Computed values

Calculations on a rutile TiO2 supercell (8 formula units) with 1 Zn and 2 Sb substituting for Ti atoms (Imm2 symmetry, lowest in energy of the configurations tested, zero-stress cell, axes as in ideal rutile (a ≤ b), single domain at constant strain and 0 K) with DFT-PBEsol (remark: the same calculation in r2SCAN+rVV10 missed its lab check; a very soft mode makes the permittivity uncertain along one axis; functionals disagree over twofold along one direction; the cell is polar, so this may be a frozen ferroelectric's response; its symmetry isn't settled; one mode may be slightly unstable; undoped rutile TiO2 comes out much too soft) yield a lowest principal static dielectric constant of 36.2, an intermediate principal static dielectric constant of 90.1 and a lower bound on the highest principal static permittivity of 1000.

With HISS, we obtain for a Si dangling bond (backed by three Si, a centre of the Pb family) near the interface of Si(110)/SiO2 system (0.9 Å into the Si from interface 1, total charge 0, reaction: Si• + H2 → Si-H + H) (remark: one path at one site in one model; the released atom ends up bonded, not free; the same calculation in HSE06 missed its lab check) a forward energy barrier of 0.94 eV, a backward barrier of 0.82 eV and an energy change of the reaction (products minus reactants) of 0.12 eV.